r2SCAN meta-GGA predicts that Ca2Au6Zn3 in R-3c, No. 167 has an Im ε_inter at ħω = 3 eV of 5.2 and an Im ε_inter at ħω = 5 eV of 5.6.
r2SCAN meta-GGA gives MgVRh in P4/nmm an Im ε_inter at ħω = 3 eV of 22 and an Im ε_inter at ħω = 5 eV of 9.2.
r2SCAN meta-GGA predicts that Ca2YRh9 in R-3m, No. 166 has an Im ε_inter at ħω = 3 eV of 13 and an Im ε_inter at ħω = 5 eV of 5.3.
r2SCAN meta-GGA predicts that Zr2Ti3Co2 in C2/m has an Im ε_inter at ħω = 0.5 eV of 74, an Im ε_inter at ħω = 0.75 eV of 48, an Im ε_inter at ħω = 1 eV of 40, an Im ε_inter at ħω = 1.25 eV of 36, an Im ε_inter at ħω = 1.5 eV of 32 and an Im ε_inter at ħω = 2 eV of 24.
r2SCAN meta-GGA predicts that Ca2AgGa6Sn in P-4m2, No. 115 has an Im ε_inter at ħω = 0.5 eV of 29, an Im ε_inter at ħω = 0.75 eV of 29, an Im ε_inter at ħω = 1 eV of 29, an Im ε_inter at ħω = 1.25 eV of 31, an Im ε_inter at ħω = 1.5 eV of 29 and an Im ε_inter at ħω = 2 eV of 25.
r2SCAN meta-GGA gives Co2RuIr2 in P-3m1, No. 164 an Im ε_inter at ħω = 3 eV of 19 and an Im ε_inter at ħω = 5 eV of 6.6.
r2SCAN meta-GGA gives MgPdAu2 in P4/mmm, No. 123 an Im ε_inter at ħω = 0.5 eV of 57, an Im ε_inter at ħω = 0.75 eV of 26, an Im ε_inter at ħω = 1 eV of 35, an Im ε_inter at ħω = 1.25 eV of 34, an Im ε_inter at ħω = 1.5 eV of 29 and an Im ε_inter at ħω = 2 eV of 15.
r2SCAN meta-GGA gives Sr2Pd2Sn in Fdd2, No. 43 an Im ε_inter at ħω = 3 eV of 7.4 and an Im ε_inter at ħω = 5 eV of 4.8.
r2SCAN+rVV10 gives SrGe2As2 in R-3m an Im ε_inter at ħω = 3 eV of 30 and an Im ε_inter at ħω = 5 eV of 11.
r2SCAN meta-GGA gives Sc3Pt2Zn9 in Immm, No. 71 an Im ε_inter at ħω = 0.5 eV of 82, an Im ε_inter at ħω = 0.75 eV of 56, an Im ε_inter at ħω = 1 eV of 48, an Im ε_inter at ħω = 1.25 eV of 39, an Im ε_inter at ħω = 1.5 eV of 25 and an Im ε_inter at ħω = 2 eV of 17.
r2SCAN meta-GGA gives ZrPdCuAl in P-3m1, No. 164 an Im ε_inter at ħω = 3 eV of 17 and an Im ε_inter at ħω = 5 eV of 8.9.
r2SCAN meta-GGA predicts that IrAl6Si2 in P-62m has an Im ε_inter at ħω = 0.5 eV of 29, an Im ε_inter at ħω = 0.75 eV of 42, an Im ε_inter at ħω = 1 eV of 29, an Im ε_inter at ħω = 1.25 eV of 21, an Im ε_inter at ħω = 1.5 eV of 28 and an Im ε_inter at ħω = 2 eV of 37.